First-principles data

InLuZn in P-62m, hexagonal; SevenNet-l3i5 (machine-learned potential); bulk modulus B_0: 66 GPa
Ca2PdPt in P4/mmm, tetragonal; DFT (PBEsol); bulk modulus B_0: 72 GPa
AlAs3In3Sb in Pmm2, orthorhombic; DFT (PBEsol); bulk modulus B_0: 54 GPa
BaF8Pb2Ra in P4/mmm, tetragonal; PET-MAD-S 1.6 (machine-learned potential); bulk modulus B_0: 65 GPa
Ir5Pt in P4/mmm, tetragonal; SevenNet-l3i5 (machine-learned potential); bulk modulus B_0: 320 GPa
BaSrZnN2 in I4mm; PET-OMat-S (machine-learned potential); bulk modulus B_0: 57 GPa
Na2PbSe2 in P-3m1, trigonal; PET-OMAD-S (machine-learned potential); bulk modulus B_0: 33 GPa
CdS3SeZn3 in Amm2, orthorhombic; DFT (PBEsol); bulk modulus B_0: 69 GPa
GeLiP in P3m1, trigonal; PET-OMat-S+D3(BJ) (machine-learned potential); bulk modulus B_0: 44 GPa
In3Ir2Mg3Rh in P-62m, hexagonal; DFT (PBEsol); bulk modulus B_0: 120 GPa
Ca4F4OS in C2/m, monoclinic; DFT (PBEsol); bulk modulus B_0: 79 GPa
Zn2HgSbI3 in Pm; DFT (PBEsol); bulk modulus B_0: 16 GPa